Calculated properties

With PBE, we obtain for In4GaAlAs2P4 (Cm) an average electron effective mass of 0.04 m_0.